crystal & symmetry & system & functional & result & experimental value \\
\hline
Cs2LiScI6 & Fm-3m & - & the Bethe-Salpeter equation (on r2SCAN's bands) & Bethe-Salpeter binding energy E_b of the first singlet exciton 0.904 eV; splitting between the lowest singlet and the lowest bright exciton 387 meV; splitting between the lowest singlet and the first non-dark singlet 387 meV; total oscillator strength of the lowest bright exciton 1.75 per nm³; polarization-maximized oscillator strength of the lowest bright excitonic transition 1.7 per nm³; singlet–triplet energy gap ΔE_ST 82.7 meV & - \\
CsCu2I3 & Cmcm & gap: HSE06 & the Bethe-Salpeter equation (on r2SCAN's bands) & Bethe-Salpeter binding energy E_b of the first singlet exciton 0.376 eV; splitting between the lowest singlet and the lowest bright exciton 0.000 meV & exciton binding energy 346 meV (single crystal) \\
cubic Al3 Cs2 F12 Li1 & P4332, no. 212 & - & the Bethe-Salpeter equation (on r2SCAN's bands) & Bethe-Salpeter binding energy E_b of the first singlet exciton 1.224 eV; total oscillator strength of the lowest bright exciton 0.31 per nm³; polarization-maximized oscillator strength of the lowest bright excitonic transition 0.3 per nm³ & - \\
Pb5(AsO4)3Cl & P63/m & gap: HSE06 & the Bethe-Salpeter equation (on r2SCAN's bands) & Bethe-Salpeter binding energy E_b of the first singlet exciton 0.385 eV; splitting between the lowest singlet and the lowest bright exciton 129 meV; splitting between the lowest singlet and the first non-dark singlet 0.000 meV; total oscillator strength of the lowest bright exciton 1.47 per nm³; polarization-maximized oscillator strength of the lowest bright excitonic transition 2.2 per nm³; singlet–triplet energy gap ΔE_ST 114.9 meV & - \\
hexagonal Ag1 F4 Lu1 & P-6, no. 174 & - & the Bethe-Salpeter equation (on r2SCAN's bands) & Bethe-Salpeter binding energy E_b of the first singlet exciton 1.372 eV; splitting between the lowest singlet and the first non-dark singlet 343 meV; singlet–triplet energy gap ΔE_ST 392.8 meV & - \\
LiAlSe2 & I-42d & - & the Bethe-Salpeter equation (on r2SCAN's bands) & Bethe-Salpeter binding energy E_b of the first singlet exciton 0.206 eV; splitting between the lowest singlet and the lowest bright exciton 193 meV; splitting between the lowest singlet and the first non-dark singlet 141 meV; singlet–triplet energy gap ΔE_ST 33.8 meV & - \\
monoclinic B2 Cd1 O4 & P21/c, no. 14 & - & the Bethe-Salpeter equation (on r2SCAN's bands) & Bethe-Salpeter binding energy E_b of the first singlet exciton 0.705 eV; splitting between the lowest singlet and the lowest bright exciton 455 meV; splitting between the lowest singlet and the first non-dark singlet 455 meV; total oscillator strength of the lowest bright exciton 0.98 per nm³; polarization-maximized oscillator strength of the lowest bright excitonic transition 2.9 per nm³; singlet–triplet energy gap ΔE_ST 124.2 meV & - \\
rhombohedral Cd2 Mg1 O6 W1 & R3, no. 146 & - & the Bethe-Salpeter equation (on r2SCAN's bands) & Bethe-Salpeter binding energy E_b of the first singlet exciton 0.916 eV; splitting between the lowest singlet and the lowest bright exciton 232 meV; splitting between the lowest singlet and the first non-dark singlet 0.000 meV; total oscillator strength of the lowest bright exciton 0.88 per nm³; polarization-maximized oscillator strength of the lowest bright excitonic transition 1.3 per nm³; singlet–triplet energy gap ΔE_ST 250.9 meV & - \\
LuYCl6 & R3 & - & the Bethe-Salpeter equation (on r2SCAN's bands) & Bethe-Salpeter binding energy E_b of the first singlet exciton 1.865 eV; splitting between the lowest singlet and the lowest bright exciton 0.000 meV; splitting between the lowest singlet and the first non-dark singlet 0.000 meV; total oscillator strength of the lowest bright exciton 0.12 per nm³; polarization-maximized oscillator strength of the lowest bright excitonic transition 0.3 per nm³; singlet–triplet energy gap ΔE_ST 270.9 meV & - \\
KBBF (KBe2(BO3)F2) & R32 & - & the Bethe-Salpeter equation (on r2SCAN's bands) & Bethe-Salpeter binding energy E_b of the first singlet exciton 1.416 eV; splitting between the lowest singlet and the lowest bright exciton 651 meV; singlet–triplet energy gap ΔE_ST 556.2 meV & - \\
chalcopyrite BeSiN2 & I-42d & - & the Bethe-Salpeter equation (on r2SCAN's bands) & Bethe-Salpeter binding energy E_b of the first singlet exciton 0.218 eV & - \\
LiYBe2F8 & I-4m2 & - & the Bethe-Salpeter equation (on r2SCAN's bands) & Bethe-Salpeter binding energy E_b of the first singlet exciton 2.711 eV; splitting between the lowest singlet and the lowest bright exciton 154 meV; total oscillator strength of the lowest bright exciton 0.28 per nm³; singlet–triplet energy gap ΔE_ST 182.0 meV & - \\